Calculated properties

Task: estimate the HSE06-D3(BJ)//r²SCAN+rVV10 result for the reaction Hf* + F* + CF3COOH(g) → Hf(CF3COO)* + HF(g) at a top Hf atom (originally bonded to already come out onto the surface, 6.3 Å from its site, and has 6 F) on m-HfO2(-111) fluorinated to 18.3 F per nm² (restructured surface, 1.31 nm² supercell) (remark: not checked against measurements; the surface has many rebuilt forms, and lower ones may exist; the surface is metastable, as it has a lower form).
Answer: ΔE of ligand uptake 0.05 eV

Task: estimate the HSE06-D3(BJ)//r²SCAN+rVV10 result for the reaction Al(C2H5)* + F* + Zn(C2H5)2(g) → Al(C2H5)2* + ZnF(C2H5)(g) at a top Al atom (originally bonded to 5 F) on amorphous AlF3 (1.39 nm² cell) (remark: not checked against measurements; a state may be metastable; one site of one small amorphous model).
Answer: ΔE of ligand uptake 1.68 eV

Q: What does RPBE//r²SCAN+rVV10 give for the reaction AlH* + F* + H2(g) → AlH2* + HF(g) at a top Al atom (originally bonded to 3 O and 3 F) on fluorinated α-Al2O3(0001), with 15.3 F per nm² (1.37 nm² cell) (remark: not checked against measurements)?
A: The ΔE of ligand uptake is 1.70 eV.